| compound | case | method | remark | result |
|---|---|---|---|---|
| the gas-phase ion-pair formation e⁻ + SiBr2I2 → SiBr2I⁺ + I⁻ + e⁻ | - | B2GP-PLYP-D3(BJ)//ωB97X-D3(BJ) | not checked against measurements | thermochemical reaction threshold ΔE(0 K) 7.40 eV |
| wurtzite AlN with 4.17% Lu on the cation sublattice | stress-free, one quasi-random Al46Lu2N48 cell, lowest unconstrained path found for polarization reversal in 48 formula units | r2SCAN+rVV10 | not checked against measurements | polarization switching barrier 86.0 meV per formula unit |
| a 5-layer stack of BN in Ab Ca Bc Ab Ba stacking | sites lettered from the bottom, anions in capitals | HSE06 on r2SCAN+rVV10 geometries | not checked against measurements | valence-band maximum (VBM) energy referenced to the upper vacuum level, at a fraction 0.95 of the path from Γ to K -6.625 eV; share of the VBM partial charge density in layer 1 from the bottom 0.00 %; share of the VBM partial charge density in layer 2 from the bottom 0.00 %; share of the VBM partial charge density in layer 3 from the bottom 1 %; share of the VBM partial charge density in layer 4 from the bottom 38 %; share of the VBM partial charge density in layer 5 from the bottom 61 % |
| loss of one Cl atom from adsorbed MoCl$_5$ to the Mo(110) surface, leaving MoCl$_4$* and Cl*, at an oxygen precoverage of 6.2 atoms per nm² | 1.12 nm² cell | harmonic transition-state theory on rev-vdW-DF2 | this method missed its lab check on clean surfaces' barriers; the saddle has no imaginary mode on a rigid slab; the layer rearranges into a higher form than its reference, and a lower one may exist; may be too fast, as any rise to the separated fragments isn't counted | common logarithm of the reaction probability per surface collision from the gas phase at 300 °C, layer blocking not included 0.0 |